[transition-state theory on optB88-vdW//r2SCAN+rVV10] a-Al2O3 with an OH site density of 7.2 sites/nm², reaction O-[C4H12NSi]* + MoOF4 → O-MoOF3* + [C4H12NSi]F at a full inhibitor layer of bis(dimethylamino)dimethylsilane (bound by SiMe2(NMe2)2 + H* → SiC4H12N* + C2H7N; 1.8 per nm²), 1.11 nm² supercell, gas pressure 10 Pa (remark: not checked against measurements; from a constrained structure, not a true saddle; one patch of a glass that a learned potential made; other bonds change too; the slab has a lower form; with estimated vibrations): log10 of the rate constant of the reaction from the adsorbed state in s⁻¹ (400 °C) = 1.3
[HSE06 (relaxed in HSE06)] interstitial N2 in a-InGaZnO4, at a site beside a void where it rests at charge 0 as an N2 molecule, with N bonded to Zn at 2.20 Å, and N bonded to In at 2.60 Å, Fermi level at the conduction band minimum, against N2 gas (remark: a learned potential made the glass; not checked against measurements; without dispersion; one site in one model): formation energy (charge 0) = 1.84 eV
[rev-vdW-DF2//r2SCAN+rVV10] clean Si(001)-2×1 with −3.0% in-plane biaxial strain, reaction Si2H6(g) → Si2H5* + H* (dissociative adsorption) at the two atoms of one dimer (bare Si and bare Si), surface cell area 2.22 nm² (remark: not checked against measurements): adsorption energy before reaction (negative if bound) = -0.60 eV, reaction energy (from the separated reactants to the product) = -2.30 eV
[HSE06 hybrid DFT] rock-salt magnesia, Mg vacancy, charge +1, spin 3/2, about C2v symmetry, nucleus: O with 6 Mg at 2.07 to 2.14 Å, 2.94 Å from the atom with the most spin, mean of 8 alike (remark: HSE06, which gave the structure, may spread the hole too far): principal ¹⁷O hyperfine value (smallest in size) = 1.05 MHz, principal ¹⁷O hyperfine value (middle in size) = 1.08 MHz, principal ¹⁷O hyperfine value (largest in size) = -4.15 MHz, core-polarization part of the isotropic ¹⁷O hyperfine coupling = 1.39 MHz
[harmonic transition-state theory on RPBE//rev-vdW-DF2] reaction Al(N(CH3)2)2(EtCp)* → Al(N(CH3)2)(EtCp)* + N(CH3)2* on Al/Ir-terminated IrAl(110): log10 of the forward rate constant in s⁻¹ (200 °C) = 2.2, log10 of the forward rate constant in s⁻¹ (300 °C) = 4.2, log10 of the forward rate constant in s⁻¹ (400 °C) = 5.5, log10 of the backward rate constant in s⁻¹ (300 °C, per site at unit coverages) = 1.3, log10 of the reaction probability per collision from the gas (300 °C) = -9.0
[transition-state theory on rev-vdW-DF2//r2SCAN+rVV10] amorphous HfO2 with 6.7 OH per nm², HfCl4 adsorbed on a full inhibitor layer of trimethoxy(propyl)silane (bound by Si(nPr)(OMe)3 + H* → SiC5H13O2* + CH4O; 2.5 per nm²), 1.19 nm² cell, gas at 10 Pa (remark: not checked against measurements; it binds more strongly between the inhibitors; one patch of a glass that a learned potential made; rates may be too high at low temperature; with estimated vibrations): log10 of the equilibrium fractional coverage by the intact molecule, ignoring reactions (250 °C) = -5.9
[r2SCAN+rVV10] rs-AlN with 16.7 cation% Mg and 16.7 cation% Hf, cell and ions relaxed to zero stress, single Al32Mg8Hf8N48 SQS cell: effective coordination number of Al = 5.8, mean bond length of Al = 2.058 Å, effective coordination number of Hf = 5.9, mean bond length of Hf = 2.145 Å, effective coordination number of Mg = 5.8, mean bond length of Mg = 2.145 Å
[DFT (PBEsol)] 3-atom tungsten nucleus on clean θ-TaN(0001) (Ta-terminated), lowest-energy flat-lying configuration: shortest W-W distance within the cluster = 2.38 Å, shortest distance to a surface Ta atom = 2.44 Å, net Bader charge on the cluster = -1.03 e, net Hirshfeld spin moment on the cluster = 0.0 μB, adhesion energy against the free cluster frozen in this shape (positive if bound) = 14.39 eV